Calculated properties

Ba1 Ir1 Si1 (space group P4/nmm) by PBE => ΔH_f -0.74 eV atom⁻¹
Ag2 F11 Ho3 (space group Pm) by r2SCAN => atomic volume 14.1 A^3/atom
Ca1 N1 (space group R-3m) by HSE06 => calculated energy gap 0.00 eV
Al2 Mn1 O6 Ti1 (space group R3) by r2SCAN+U => smaller of the donor d-orbital contribution to the VBM and the acceptor d-orbital contribution to the CBM 51 %
Se6Br3Cl (space group P1), gap: HSE06, wavelength: 589, thickness: 500 by r2SCAN+D4 with independent particles and HSE06's gap => spread of the absorption onset energy E_onset between polarisations 0.61 eV, abs. coeff. (589 nm) 14.74 per μm, theoretical maximum solar cell efficiency for a film 500 nm thick 26.5 %, independent-particle electronic dielectric constant 8.70
Ir2 Nb1 Sb1 (space group Fm-3m) by r2SCAN+rVV10 => calculated energy gap 0.00 eV
Mg1 S4 Ti2 (space group R3m) by r2SCAN+rVV10 => ΔH_f -1.59 eV atom⁻¹
Ag2PtBr6 (space group R-3) by r2SCAN+rVV10 => net magnetic moment μ 0.00 Bohr magnetons per atom
Ca2AuO2Cl (space group R-3m) by r2SCAN+rVV10 => crystallographic density D_x 5.13 g/cm^3, decomposition energy ΔE_d (compound minus competing phases) 28 meV atom⁻¹, cohesive energy per atom 4.93 eV atom⁻¹
Eu3 Sn1 (space group Pm-3m) by r2SCAN => calculated energy gap 0.00 eV
Cu2Sb-type MnAlGe (space group P4/nmm) by r2SCAN => net magnetic moment μ 0.80 Bohr magnetons per atom; vs observed: saturation moment per atom = 0.567 μB (Cu2Sb type, spontaneous moment)
Mn3 Mo1 O6 (space group R3) by r2SCAN+U (remark: the magnetic order is undecided) => net magnetic moment μ 0.50 Bohr magnetons per atom
Cr2RhIr (space group P63/mmc) by r2SCAN => net magnetic moment μ 0.00 Bohr magnetons per atom
P3 Tc1 (space group P2₁/m) by r2SCAN => net magnetic moment μ 0.00 Bohr magnetons per atom
Al2 P1 Rb1 S6 (space group I4cm) by r2SCAN => ΔH_f -1.04 eV atom⁻¹
Cl4 Cs2 Mn1 (space group P2₁/m) by PBE => atomic volume 38.2 A^3/atom